Computed values

formula & system & method & remark & result \\
\hline
amorphous form of InGaZnO₄ & O atom (bonded to 4 In; 3.62 Å from the defect) at an O vacancy (charge 0; the missing O was bonded to 3 In and 1 Ga; nearest metals In at 1.9 Å, In at 2.0 Å, In at 2.5 Å, Ga at 2.5 Å and Ga at 2.9 Å) & HSE06 on r²SCAN geometries & such values missed their lab check; a learned potential made the glass & quadrupole coupling C_Q of ¹⁷O -1.88 MHz \\
α-cristobalite SiO₂(101) surface with 4.9 single silanol groups per nm² & C atom (in C5H14InO; bonded to 3 H and C; one of 2 alike) of reacted InMe2(OiPr) (turned into C5H14InO (with H from the slab, on O)), at a coverage of 0.61/nm² & HSE06 ΔSCF on r²SCAN+rVV10 geometries & not checked against measurements; other products may be lower & core-level C 1s binding-energy shift (relative to C bonded to 3 H and C in gaseous InMe2(OiPr)) 0.84 eV \\